Relaxed structures from a DFT study of Rh on Ge's site in Ge4Se3S (P-1)

They can include metastable forms and reference structures, such as a clean host or a free molecule. Learned potentials proposed many of the starting structures, and made any amorphous part.

A periodic cell (Ge31RhS8Se24, net moment 1 μB), relaxed in DD-RSH-CAM:
64
Lattice="-11.7588 0.0165 -0.0215 3.5389 -2.9523 -10.8487 -3.7098 -11.5476 0.0072" pbc="T T T"
Ge -5.845 -13.444 -9.451
Ge -3.472 -10.54 -9.458
Ge -6.957 -7.62 -9.53
Ge -11.81 -13.408 -9.438
Ge -9.35 -10.608 -9.394
Ge -1.052 -7.735 -9.427
Ge -4.482 -4.804 -9.367
Ge 1.394 -4.804 -9.355
Se -5.986 -10.909 -9.211
Se -9.457 -8.063 -9.202
Se -3.573 -8.013 -9.185
Se -7.013 -5.093 -9.15
Se -8.349 -13.824 -9.114
Se -1.115 -5.196 -9.132
Se -2.48 -13.825 -8.957
Se -0.113 -10.951 -8.947
S -8.837 -10.898 -7.043
S -3.127 -10.847 -7.045
Se -6.529 -7.979 -7.029
S -9.933 -5.237 -7.031
S -4.025 -5.14 -7.016
Se -0.656 -8.112 -6.89
Se -7.563 -2.272 -6.924
Se -1.688 -2.201 -6.929
Ge -6.46 -10.516 -6.711
Ge -9.865 -7.65 -6.675
Ge -4.008 -7.544 -6.682
Ge -8.732 -13.292 -6.591
Ge -7.57 -4.858 -6.607
Ge -1.635 -4.765 -6.648
Ge -2.938 -13.178 -6.46
Ge -0.81 -10.641 -6.489
Rh -8.691 -1.349 -4.921
Ge -10.168 -9.768 -4.174
Ge -11.205 -3.98 -4.235
Ge -6.949 -12.632 -4.088
Ge -4.46 -9.626 -4.08
Ge -7.914 -6.914 -4.126
Ge -2.064 -6.827 -4.127
Ge -5.447 -3.916 -4.092
Se -10.068 -12.29 -3.992
S -8.85 -3.641 -4.014
Se -4.437 -12.19 -3.901
Se -11.277 -6.501 -3.859
S -7.819 -9.323 -3.771
S -2.06 -9.22 -3.848
Se -5.395 -6.479 -3.814
S -3.079 -3.504 -3.764
Se -9.346 -0.722 -2.553
Se -11.784 -3.55 -1.754
Ge -13.266 -9.908 -1.652
Se -10.764 -9.38 -1.707
Se -8.376 -6.39 -1.654
Se -4.896 -9.319 -1.567
Se -2.475 -6.398 -1.622
Ge -8.541 -3.803 -1.617
Se -5.987 -3.548 -1.639
Ge 0.087 -1.026 -1.574
Se -3.598 -0.631 -1.6
Ge -6.145 -1.007 -1.467
Ge -7.43 -9.649 -1.393
Ge -10.866 -6.832 -1.365
Ge -2.565 -3.848 -1.415
Ge -4.983 -6.778 -1.317

A periodic cell (Ge31RhS8Se24, charge -1), relaxed in DD-RSH-CAM:
64
Lattice="-11.7588 0.0165 -0.0215 3.5389 -2.9523 -10.8487 -3.7098 -11.5476 0.0072" pbc="T T T"
Ge -5.919 -13.491 -9.483
Ge -6.979 -7.663 -9.517
Ge -11.888 -13.463 -9.447
Ge -9.355 -10.655 -9.374
Ge -3.425 -10.623 -9.364
Ge -1.042 -7.759 -9.381
Ge -4.569 -4.832 -9.42
Ge 1.346 -4.764 -9.364
Se -8.47 -13.842 -9.249
Se -5.96 -10.932 -9.243
Se -9.466 -8.109 -9.203
Se -3.556 -8.06 -9.199
Se -7.087 -5.14 -9.169
Se -1.158 -5.219 -9.129
Se -2.534 -13.841 -8.908
Se -0.111 -11 -8.892
S -8.786 -10.994 -7.054
S -4.133 -5.174 -7.07
S -3.135 -10.828 -6.964
Se -6.518 -8.023 -7.025
S -9.978 -5.27 -7.027
Se -7.57 -2.292 -6.952
Se -1.927 -2.187 -7.013
Se -0.624 -8.201 -6.836
Ge -6.417 -10.583 -6.748
Ge -9.854 -7.671 -6.672
Ge -4.012 -7.571 -6.721
Ge -1.776 -4.659 -6.685
Ge -4.917 -1.862 -6.724
Ge -7.621 -4.851 -6.621
Ge -0.847 -10.743 -6.465
Ge -2.832 -13.197 -6.106
Rh -12.402 -12.834 -4.993
Ge -2.049 -6.809 -4.158
Ge -11.234 -3.957 -4.246
Ge -7.022 -12.575 -4.084
Ge -10.069 -9.798 -4.148
Ge -4.418 -9.608 -4.095
Ge -7.881 -6.902 -4.136
Ge -5.485 -3.88 -4.095
S -8.869 -3.539 -4.076
Se -9.932 -12.276 -3.888
Se -4.418 -12.157 -3.896
Se -11.261 -6.462 -3.872
S -2.019 -9.196 -3.845
Se -5.383 -6.442 -3.816
S -3.124 -3.452 -3.777
S -7.741 -9.289 -3.73
Se -13.018 -12.224 -2.59
Se -11.797 -3.515 -1.765
Se -10.722 -9.347 -1.705
Se -8.384 -6.313 -1.685
Ge -8.543 -3.72 -1.663
Ge -13.221 -9.889 -1.648
Se -4.83 -9.292 -1.571
Se -2.476 -6.365 -1.639
Se -5.989 -3.526 -1.629
Ge 0.127 -0.988 -1.583
Se -3.487 -0.619 -1.56
Ge -10.851 -6.806 -1.37
Ge -2.579 -3.814 -1.436
Ge -6.047 -0.976 -1.398
Ge -7.347 -9.64 -1.345
Ge -4.969 -6.756 -1.323

A periodic cell (Ge31RhS8Se24, charge -3), relaxed in DD-RSH-CAM:
64
Lattice="-11.7588 0.0165 -0.0215 3.5389 -2.9523 -10.8487 -3.7098 -11.5476 0.0072" pbc="T T T"
Ge -5.908 -13.458 -9.496
Ge -11.848 -13.359 -9.471
Ge -6.983 -7.693 -9.509
Ge -9.392 -10.635 -9.378
Ge -1.043 -7.553 -9.413
Ge -4.545 -4.844 -9.439
Ge 1.315 -4.621 -9.447
Se -8.477 -13.856 -9.324
Se -5.888 -10.895 -9.252
Se -1.215 -4.987 -9.275
Ge -3.311 -10.62 -9.226
Se -9.469 -8.08 -9.193
Se -3.543 -8.032 -9.215
Se -7.07 -5.156 -9.249
Se -2.527 -13.72 -8.989
Se -0.075 -10.939 -8.845
S -8.725 -11.022 -7.064
S -4.099 -5.168 -7.082
S -9.956 -5.114 -7.093
Se -6.496 -8.034 -7.026
Se -0.72 -7.763 -6.968
Se -7.56 -2.289 -6.985
Se -1.992 -2.156 -7.037
S -3.072 -10.799 -6.853
Ge -6.357 -10.602 -6.771
Ge -1.729 -4.656 -6.765
Ge -4.856 -1.885 -6.781
Ge -3.98 -7.572 -6.747
Ge -10.02 -7.5 -6.704
Ge -7.598 -4.813 -6.717
Ge -2.758 -13.159 -6.111
Ge -12.465 -10.763 -6.092
Rh -8.693 -1.352 -5.029
Ge -10.064 -9.837 -4.188
Ge -2.053 -6.848 -4.177
Ge -11.166 -4.038 -4.242
Ge -7.052 -12.589 -4.091
Ge -4.45 -9.642 -4.121
Ge -7.929 -6.905 -4.091
Ge -5.529 -3.892 -4.099
Se -9.965 -12.331 -3.877
Se -4.452 -12.175 -3.879
S -8.839 -3.807 -3.914
S -2.046 -9.234 -3.839
Se -11.285 -6.565 -3.842
Se -5.422 -6.444 -3.792
S -3.165 -3.46 -3.773
S -7.724 -9.329 -3.727
Se -9.35 -0.734 -2.597
Se -11.817 -3.544 -1.766
Se -10.747 -9.425 -1.724
Se -2.487 -6.376 -1.651
Ge -13.242 -9.958 -1.627
Se -4.839 -9.297 -1.576
Se -8.366 -6.501 -1.587
Ge -8.556 -3.914 -1.573
Se -6.008 -3.571 -1.621
Ge 0.092 -1.022 -1.561
Se -3.522 -0.64 -1.569
Ge -2.591 -3.829 -1.432
Ge -6.087 -1.014 -1.378
Ge -7.352 -9.654 -1.335
Ge -10.86 -6.91 -1.334
Ge -4.972 -6.77 -1.29

A periodic cell (Ge31RhS8Se24, charge -1, net moment 2 μB), relaxed in DD-RSH-CAM:
64
Lattice="-11.7588 0.0165 -0.0215 3.5389 -2.9523 -10.8487 -3.7098 -11.5476 0.0072" pbc="T T T"
Ge -6.972 -7.655 -9.552
Ge -5.8 -13.465 -9.454
Ge -11.785 -13.401 -9.504
Ge -9.368 -10.594 -9.398
Ge -3.463 -10.545 -9.449
Ge -1.063 -7.71 -9.438
Ge -4.485 -4.819 -9.408
Ge 1.374 -4.768 -9.387
Se -8.314 -13.833 -9.169
Se -5.975 -10.93 -9.224
Se -9.473 -8.056 -9.19
Se -3.58 -8.009 -9.199
Se -7.024 -5.131 -9.215
Se -1.137 -5.168 -9.146
Se -2.469 -13.8 -8.978
Se -0.114 -10.936 -8.961
S -8.827 -10.928 -7.051
S -9.939 -5.198 -7.052
S -3.136 -10.822 -7.044
Se -6.534 -7.994 -7.043
S -4.046 -5.138 -7.039
Se -7.526 -2.297 -7.026
Se -0.674 -8.067 -6.904
Se -1.691 -2.2 -6.923
Ge -8.731 -13.336 -6.657
Ge -6.453 -10.537 -6.723
Ge -9.888 -7.603 -6.663
Ge -4.02 -7.543 -6.694
Ge -7.554 -4.838 -6.68
Ge -1.652 -4.759 -6.654
Ge -2.918 -13.16 -6.459
Ge -0.805 -10.618 -6.469
Rh -12.474 -12.846 -4.979
Ge -10.158 -9.809 -4.171
Ge -11.201 -3.999 -4.22
Ge -6.967 -12.616 -4.091
Ge -4.456 -9.654 -4.071
Ge -7.937 -6.915 -4.113
Ge -2.081 -6.861 -4.124
Ge -5.481 -3.903 -4.091
Se -10.097 -12.303 -3.96
S -8.875 -3.685 -3.98
Se -11.302 -6.534 -3.853
Se -4.448 -12.196 -3.849
S -7.803 -9.328 -3.77
S -2.068 -9.237 -3.799
Se -5.419 -6.47 -3.817
S -3.112 -3.491 -3.768
Se -9.434 -0.682 -2.373
Se -10.759 -9.415 -1.708
Se -11.815 -3.557 -1.745
Se -4.904 -9.307 -1.565
Se -8.376 -6.434 -1.632
Se -2.494 -6.386 -1.624
Ge -8.581 -3.839 -1.615
Se -6.025 -3.553 -1.642
Se -3.609 -0.638 -1.595
Ge -13.281 -9.875 -1.543
Ge -6.167 -1 -1.462
Ge 0 -1.028 -1.461
Ge -7.436 -9.656 -1.393
Ge -10.864 -6.886 -1.361
Ge -2.586 -3.843 -1.426
Ge -4.996 -6.771 -1.323

A periodic cell (Ge31RhS8Se24, charge -1, net moment 2 μB), relaxed in HSE06 with forces of up to 0.13 eV/Å left:
64
Lattice="-11.7588 0.0165 -0.0215 3.5389 -2.9523 -10.8487 -3.7098 -11.5476 0.0072" pbc="T T T"
Ge -11.771 -13.405 -9.483
Ge -6.971 -7.647 -9.536
Ge -5.814 -13.457 -9.438
Ge -9.373 -10.591 -9.395
Ge -3.465 -10.545 -9.433
Ge -1.062 -7.707 -9.423
Ge -4.478 -4.809 -9.402
Ge 1.382 -4.775 -9.376
Se -8.328 -13.827 -9.166
Se -5.978 -10.918 -9.214
Se -9.471 -8.049 -9.198
Se -3.582 -8.013 -9.197
Se -1.128 -5.168 -9.151
Se -7.014 -5.119 -9.209
Se -2.443 -13.809 -8.964
Se -0.109 -10.954 -8.942
S -8.841 -10.923 -7.055
S -9.929 -5.198 -7.052
S -3.119 -10.843 -7.037
Se -6.537 -7.994 -7.036
S -4.045 -5.144 -7.042
Se -7.537 -2.294 -6.993
Se -0.672 -8.075 -6.908
Se -1.679 -2.211 -6.927
Ge -8.725 -13.326 -6.656
Ge -6.466 -10.531 -6.727
Ge -9.902 -7.607 -6.686
Ge -4.018 -7.551 -6.704
Ge -7.545 -4.847 -6.687
Ge -1.652 -4.761 -6.669
Ge -2.864 -13.173 -6.452
Ge -0.791 -10.661 -6.45
Rh -12.467 -12.861 -5.029
Ge -10.177 -9.802 -4.166
Ge -11.21 -3.987 -4.206
Ge -6.959 -12.614 -4.077
Ge -4.449 -9.652 -4.057
Ge -7.938 -6.913 -4.105
Ge -2.079 -6.859 -4.108
Ge -5.472 -3.905 -4.083
Se -10.127 -12.301 -3.98
S -8.881 -3.643 -3.995
Se -11.305 -6.525 -3.854
Se -4.452 -12.193 -3.846
S -7.815 -9.323 -3.77
S -2.061 -9.233 -3.79
Se -5.423 -6.467 -3.819
S -3.102 -3.489 -3.766
Se -9.435 -0.69 -2.439
Se -10.767 -9.412 -1.707
Se -11.822 -3.551 -1.74
Ge -13.277 -9.899 -1.557
Se -4.913 -9.311 -1.565
Se -8.384 -6.42 -1.639
Se -2.499 -6.391 -1.616
Ge -8.58 -3.827 -1.629
Se -6.028 -3.553 -1.643
Se -3.631 -0.635 -1.6
Ge -6.184 -1.004 -1.477
Ge 0.015 -1.029 -1.48
Ge -7.443 -9.653 -1.398
Ge -10.868 -6.881 -1.371
Ge -2.591 -3.847 -1.427
Ge -4.999 -6.774 -1.331

A periodic cell (Ge31RhS8Se24, charge -2, net moment 1 μB), relaxed in HSE06 with forces of up to 0.13 eV/Å left:
64
Lattice="-11.7588 0.0165 -0.0215 3.5389 -2.9523 -10.8487 -3.7098 -11.5476 0.0072" pbc="T T T"
Ge -5.9 -13.494 -9.471
Ge -11.86 -13.42 -9.467
Ge -6.986 -7.669 -9.513
Ge -9.374 -10.627 -9.374
Ge -1.049 -7.677 -9.389
Ge -4.564 -4.83 -9.43
Ge 1.336 -4.704 -9.392
Se -8.455 -13.843 -9.285
Ge -3.396 -10.612 -9.316
Se -5.937 -10.93 -9.24
Se -9.468 -8.083 -9.195
Se -3.558 -8.045 -9.207
Se -7.084 -5.145 -9.208
Se -1.177 -5.133 -9.177
Se -2.505 -13.797 -8.93
Se -0.1 -10.964 -8.898
S -8.775 -11.007 -7.063
S -9.966 -5.199 -7.053
S -4.139 -5.166 -7.081
Se -6.512 -8.024 -7.03
Se -7.542 -2.286 -6.983
Se -1.929 -2.187 -7.019
S -3.097 -10.812 -6.935
Se -0.651 -8.032 -6.899
Ge -6.409 -10.583 -6.765
Ge -4.908 -1.879 -6.767
Ge -9.911 -7.591 -6.686
Ge -4.009 -7.564 -6.736
Ge -7.603 -4.826 -6.673
Ge -1.771 -4.65 -6.716
Ge -12.54 -10.695 -6.397
Ge -2.723 -13.167 -6.077
Rh -12.362 -12.801 -5.027
Ge -10.082 -9.832 -4.165
Ge -11.213 -4.003 -4.23
Ge -7.004 -12.587 -4.085
Ge -4.416 -9.629 -4.095
Ge -7.912 -6.91 -4.102
Ge -2.053 -6.828 -4.145
Ge -5.502 -3.891 -4.088
S -8.875 -3.66 -3.998
Se -9.953 -12.305 -3.889
Se -4.421 -12.166 -3.878
Se -11.281 -6.525 -3.853
S -2.029 -9.202 -3.822
Se -5.41 -6.45 -3.808
S -3.137 -3.46 -3.776
S -7.748 -9.307 -3.729
Se -9.341 -0.677 -2.549
Se -11.815 -3.523 -1.76
Se -10.728 -9.395 -1.719
Ge -13.231 -9.903 -1.609
Se -4.844 -9.293 -1.581
Se -8.372 -6.415 -1.634
Se -2.482 -6.367 -1.634
Ge -8.566 -3.825 -1.64
Se -6.01 -3.552 -1.633
Ge 0.095 -1.001 -1.551
Se -3.518 -0.635 -1.571
Ge -10.849 -6.874 -1.365
Ge -2.587 -3.823 -1.438
Ge -6.077 -1 -1.399
Ge -7.355 -9.656 -1.349
Ge -4.971 -6.762 -1.321

A periodic cell (Ge31RhS8Se24, charge -2, net moment 1 μB), relaxed in DD-RSH-CAM with forces of up to 0.13 eV/Å left:
64
Lattice="-11.7588 0.0165 -0.0215 3.5389 -2.9523 -10.8487 -3.7098 -11.5476 0.0072" pbc="T T T"
Ge -5.892 -13.489 -9.492
Ge -11.851 -13.41 -9.491
Ge -6.985 -7.666 -9.527
Ge -9.369 -10.625 -9.372
Ge -1.048 -7.693 -9.41
Ge -4.561 -4.843 -9.441
Ge 1.333 -4.703 -9.409
Se -8.448 -13.852 -9.296
Ge -3.403 -10.619 -9.34
Se -5.946 -10.927 -9.248
Se -9.467 -8.085 -9.182
Se -3.557 -8.049 -9.204
Se -7.088 -5.144 -9.225
Se -1.179 -5.145 -9.176
Se -2.506 -13.792 -8.933
Se -0.109 -10.939 -8.929
S -8.776 -11.001 -7.053
S -9.979 -5.192 -7.051
S -4.127 -5.161 -7.074
Se -6.516 -8.027 -7.03
Se -7.537 -2.277 -7.007
Se -1.922 -2.181 -7.024
S -3.106 -10.817 -6.946
Se -0.66 -8.057 -6.889
Ge -6.406 -10.588 -6.754
Ge -4.901 -1.878 -6.769
Ge -9.91 -7.582 -6.659
Ge -4.015 -7.561 -6.721
Ge -7.61 -4.805 -6.67
Ge -1.76 -4.653 -6.699
Ge -0.8 -10.651 -6.414
Ge -2.747 -13.176 -6.081
Rh -12.37 -12.771 -5.017
Ge -10.075 -9.84 -4.169
Ge -2.048 -6.847 -4.162
Ge -11.213 -4.007 -4.246
Ge -7.018 -12.591 -4.092
Ge -4.413 -9.641 -4.106
Ge -7.908 -6.911 -4.112
Ge -5.507 -3.884 -4.095
S -8.881 -3.656 -3.997
Se -9.957 -12.317 -3.864
Se -4.417 -12.177 -3.872
Se -11.278 -6.532 -3.85
S -2.029 -9.217 -3.821
Se -5.404 -6.448 -3.81
S -3.14 -3.459 -3.779
S -7.744 -9.312 -3.731
Se -9.35 -0.666 -2.497
Se -11.814 -3.539 -1.76
Se -10.721 -9.405 -1.711
Ge -13.233 -9.888 -1.581
Se -4.832 -9.295 -1.576
Se -8.368 -6.408 -1.632
Se -2.482 -6.364 -1.643
Ge -8.57 -3.817 -1.633
Se -6.006 -3.565 -1.624
Se -3.501 -0.632 -1.563
Ge 0.082 -1.016 -1.522
Ge -2.584 -3.82 -1.436
Ge -6.065 -1.007 -1.371
Ge -7.348 -9.651 -1.34
Ge -10.843 -6.883 -1.346
Ge -4.969 -6.761 -1.317
